According to TASK, N replacing O, with added H, close to the interface of the a-SiO$_2$/a-InGaZnO$_4$ heterostructure, model no. 2 (3.5 Å into the a-InGaZnO$_4$ from interface 2) (remark: one site in one model; the glass itself may hold the carrier; the passivant doesn't stay bonded at the defect; includes a wider rearrangement of the stack; an unsure charge correction; its depth differs with its charge; the same calculation in HSE06 missed its lab check) has an ε(+4/0) − E$_{VBM}$, a-InGaZnO$_4$ of 0.12 eV. According to HSE06, a Ga vacancy near the a-Al$_2$O$_3$/a-InGaZnO$_4$ heterojunction (2.2 Å into the a-InGaZnO$_4$ from interface 1) (remark: one site in one model; a metastable level; the glass itself may hold the carrier; includes a wider rearrangement of the stack; this method missed its lab check) has an ε(+2/+1) − E$_{VBM}$, a-InGaZnO$_4$ of 0.93 eV.